Calculated properties

monoclinic HfO$_2$ (No. 14), Mo$_\text{Hf}$, charge +1, spin 1/2, about C1 symmetry, nucleus: Mo with 7 O at 1.89 to 2.26 Å, part of the defect and with the most spin
functional: PBEsol on HSE06 geometries
net spin on the atom (in its Voronoi cell): 0.760 electrons

c-Si, Y$_\text{i}$, charge +2, spin 1/2, about C3v symmetry, nucleus: Y with 10 Si at 2.55 to 2.87 Å, part of the defect and with the most spin
functional: r2SCAN on HSE06 geometries
net spin on the atom (in its Voronoi cell): 0.173 electrons

low quartz (SiO$_2$), C$_\text{Si}$–O$_\text{i}$ pair, charge -1, spin 1/2, about C1 symmetry, nucleus: Si with 5 O at 1.64 to 1.84 Å, 1.64 Å from the atom with the most spin
functional: r2SCAN on HSE06 geometries
remark: this charge is never the stable one
net spin on the atom (in its Voronoi cell): -0.018 electrons

4H-SiC (P63mc), As on Si's site next to a vacancy of C, 4H polytype, charge +2, spin 1/2, on the hexagonal site of C and the hexagonal site of Si, about C3v symmetry, nucleus: Si with 3 C at 1.84 to 1.85 Å, 3.18 Å from the atom with the most spin, mean of 3 alike
functional: r2SCAN on HSE06 geometries
net spin on the atom (in its Voronoi cell): 0.117 electrons

beta-Si3N4 (P63/m), Al on Si's site next to C on N's site, charge +1, spin 1/2, on the N site with 3 Si at a mean 1.73 Å, about C1 symmetry, nucleus: Si with 4 N at 1.67 to 1.96 Å, 2.86 Å from the atom with the most spin
functional: DFT-HSE06
net spin on the atom (in its Voronoi cell): 0.018 electrons
net s spin on the atom (in its PAW sphere): 0.003 electrons
net p spin on the atom (in its PAW sphere): 0.010 electrons
net d spin on the atom (in its PAW sphere): 0.001 electrons